Q: What does r²SCAN give for the (10-11) BaCaBiBr surface in R-3m (13.5 Å film)?
A: The surface energy is 0.47 J/m2.

Q: What does r²SCAN give for the (100) RhAg2F8 surface in C2/m (14.5 Å film) (remark: doubtful: the cells may be in different spin or electronic states, so their differences needn't come from the stated change)?
A: The surface energy is 0.35 J/m2.

Task: estimate the vdW-DF3-opt1 result for the (11-20) surface of NiAgCu2Al6 in P3m1 (8.3 Å film) (remark: doubtful: it includes the strain energy of another functional's geometry).
Answer: surface energy 1.21 J/m2

Q: What does GGA-PBEsol give for the (10-10) surface of Zr2MoB6 in P6/mmm (13.9 Å film)?
A: The surface energy is 2.85 J/m2.

Task: estimate the GGA-PBEsol result for the (0001) Hf2CuZn6 surface in P-3m1 (11.1 Å film).
Answer: surface energy 1.35 J/m2

Q: What does HSE give for the (001) MgCo4Ge6 surface in I-42m (12.9 Å film) (remark: doubtful: it includes the strain energy of another functional's geometry)?
A: The surface energy is 1.61 J/m2.

Task: estimate the SOGGA result for the (110) Y4RuNi3 surface in P4/mmm (7.1 Å film) (remark: doubtful: it includes the strain energy of another functional's geometry).
Answer: surface energy 1.52 J/m2

Q: What does MACE-MPA-0 (machine-learned potential) give for the (100) NiCu surface in Pnma (7.0 Å film)?
A: The surface energy is 1.92 J/m2.

Task: estimate the MS-B86bl result for the (11-20) SrBeAsH surface in P3m1 (5.9 Å film) (remark: doubtful: it includes the strain energy of another functional's geometry).
Answer: surface energy 0.68 J/m2

Task: estimate the WC result for the (11-20) ordered Ge0.5Si2.5C surface in P3m1 (5.0 Å film) (remark: doubtful: it includes the strain energy of another functional's geometry).
Answer: surface energy 1.01 J/m2

Task: estimate the HSE result for the (100) Mg4LaIr2 surface in P42/mnm (4.2 Å film) (remark: doubtful: it includes the strain energy of another functional's geometry).
Answer: surface energy 1.18 J/m2

Task: estimate the MACE-MPA-0 (machine-learned potential) result for the (001) V2Ru surface in Cmcm (6.3 Å film).
Answer: surface energy 2.46 J/m2